Relaxed structures from a DFT study of the aqueous oxidation of the Ge-Si bond of GeH(SiH3)(OH)-SiH3 (a cluster model of SiGe) by H2O2 with HCl; 3 further explicit waters, its parts already together, multistep oxidation

They can include metastable forms and fragments. Learned potentials proposed many of the starting structures.

The reactants' complex (1 Cl, 1 Ge, 17 H, 6 O and 2 Si atoms, singlet), relaxed in B3LYP-D4 in a continuum of water:
27
pbc="F F F"
O 0.066 1.615 -0.163
Ge -1.755 1.335 -0.699
Si -2.924 1.029 1.376
Si -1.737 -0.474 -2.28
O 1.65 -1.955 -0.999
O 2.877 -2.3 -0.326
Cl 3.844 0.379 0.975
O 1.979 0.738 -1.556
O 0.016 -1.98 1.105
O 0.926 0.482 1.991
H 0.334 1.225 0.737
H -2.04 2.696 -1.36
H -4.375 1.117 1.078
H -2.597 -0.307 1.93
H -2.528 2.092 2.331
H -0.66 -0.251 -3.275
H -3.061 -0.478 -2.951
H -1.524 -1.756 -1.57
H -0.925 -1.91 0.881
H 1.902 0.463 1.808
H 0.814 0.904 2.858
H 2.697 0.827 -0.887
H 1.799 -0.233 -1.54
H 0.821 1.295 -0.812
H 0.976 -1.991 -0.255
H 0.245 -1.121 1.528
H 3.18 -1.441 0.074

The products' complex (1 Cl, 1 Ge, 17 H, 6 O and 2 Si atoms, singlet), relaxed in B3LYP-D4 in a continuum of water:
27
pbc="F F F"
O 0.814 1.606 0.179
Ge 1.957 0.382 0.878
Si 1.604 -0.002 3.215
Si 2.066 -1.971 -1.288
O -1.255 -1.411 0.437
O 1.486 -1.177 0.04
Cl -1.746 1.33 1.941
O -3.453 1.523 -0.671
O 0.117 0.984 -2.36
O -1.996 -0.316 -1.748
H -1.158 0.203 -2.058
H 3.327 0.774 0.306
H 1.336 1.287 3.893
H 0.473 -0.943 3.375
H 2.848 -0.608 3.752
H 2.83 -3.171 -0.864
H 2.957 -1.081 -2.075
H 0.916 -2.398 -2.12
H -1.428 -0.644 1.032
H -0.273 -1.433 0.354
H -0.037 1.614 0.683
H -3.005 1.541 0.212
H -4.371 1.268 -0.487
H 0.409 1.291 -1.46
H -0.073 1.789 -2.866
H -2.643 0.395 -1.397
H -1.701 -0.833 -0.899

The products' complex (1 Cl, 1 Ge, 17 H, 6 O and 2 Si atoms, singlet), relaxed in B3LYP-D4 in a continuum of water:
27
pbc="F F F"
O -0.024 1.399 0.241
Ge -1.494 1.583 -0.945
Si -3.422 1.913 0.447
Si -1.987 -1.546 -1.596
O -1.495 0.013 -1.805
O 2.091 -1.924 -0.853
Cl -1.156 -0.541 2.105
O 2.208 0.726 -0.717
O 3.289 0.532 1.869
O 1.745 -1.808 1.848
H -0.262 0.725 0.97
H -0.948 2.605 -1.942
H -4.101 0.614 0.628
H -2.964 2.494 1.728
H -4.298 2.866 -0.276
H -2.344 -2.078 -2.935
H -3.169 -1.624 -0.705
H -0.886 -2.363 -1.033
H 4.246 0.379 1.885
H 0.831 -1.467 1.973
H 2.317 -1.014 1.964
H 2.173 -0.257 -0.911
H 2.469 1.173 -1.537
H 0.893 1.136 -0.186
H 3.078 0.727 0.931
H 1.922 -1.993 0.124
H 1.288 -2.269 -1.273

An intermediate (1 Cl, 1 Ge, 17 H, 6 O and 2 Si atoms, singlet), relaxed in B3LYP-D4 in a continuum of water:
27
pbc="F F F"
O 0.759 -0.92 1.006
Ge -0.639 0.496 1.157
Si -0.119 1.246 3.381
Si -1.024 2.203 -0.46
O 0.444 1.929 -1.608
O 1.707 2.277 -0.987
Cl 3.175 -0.543 -0.76
O -0.339 -3.181 0.211
O -1.145 -1.773 -2.027
O 0.817 -0.299 -2.685
H 0.381 -1.808 0.723
H -1.821 -0.499 1.195
H 1.308 1.658 3.418
H -0.967 2.412 3.738
H -0.333 0.165 4.377
H -1.839 1.916 -1.678
H -0.533 3.57 -0.142
H -2.259 2.286 0.517
H 1.564 -0.745 0.432
H 2.154 1.406 -0.844
H 0.603 0.659 -2.29
H -1.033 -3.507 0.808
H -0.913 -2.317 -1.237
H -1.864 -1.192 -1.732
H 0.031 -0.92 -2.409
H 1.626 -0.586 -2.174
H 0.259 -3.933 0.07

An intermediate (1 Cl, 1 Ge, 17 H, 6 O and 2 Si atoms, singlet), relaxed in B3LYP-D4 in a continuum of water:
27
pbc="F F F"
O -1.358 -1.571 0.684
Ge -2.072 0.063 -0.442
Si -2.348 1.465 1.551
Si 1.543 3.349 0.378
O 1.702 1.759 -0.199
O 2.849 1.137 0.431
Cl 1.484 -1.194 1.832
O 1.539 -2.064 -1.198
O -0.811 -3.524 -1.095
O 0.761 0.135 -2.046
H -1.218 -2.338 0.065
H -3.542 -0.54 -0.384
H -1.047 2.011 2.036
H -3.191 2.651 1.21
H -2.989 0.808 2.73
H 1.371 3.324 1.844
H 0.335 3.814 -0.334
H 2.746 4.123 0.002
H -0.46 -1.397 1.076
H 2.413 0.386 0.932
H 1.169 0.808 -1.422
H 1.114 -0.83 -1.715
H 1.644 -1.882 -0.233
H -1.387 -3.535 -1.878
H -0.787 -4.443 -0.78
H -0.219 0.151 -1.799
H 0.759 -2.668 -1.245
